DFT results

* MnReTi (space group P3̄m1, no. 164): r2SCAN width of the energy window where the principal components of Re ε differ in sign 0.00 eV, chroma √(a*² + b*²) 2, perceptual lightness L* 83, a* 2, b* 0.00, plasma energy (minimum over polarisation directions) 4.12 eV
* K4ZrTe3Se (space group Pnma): r²SCAN+rVV10 density 3.28 g/cc, energy above the lowest-energy combination of other phases 25 meV/atom, atomization energy per atom 3.49 eV atom⁻¹
* In₂La₂I (space group P6₃/mmc, no. 194): r²SCAN+rVV10 magnetic moment 0.00 μB per atom
* Rb₃BrF (space group P3m1, no. 156): r2SCAN plasma energy (minimum over polarisation directions) 0.07 eV, solar absorptivity of a planar surface 64 %, Q_LSP (−ε′/ε″) at 633 nm 0.00, reflectance at 633 nm 15 %, visible light transmittance of a film 10 nm thick 85 %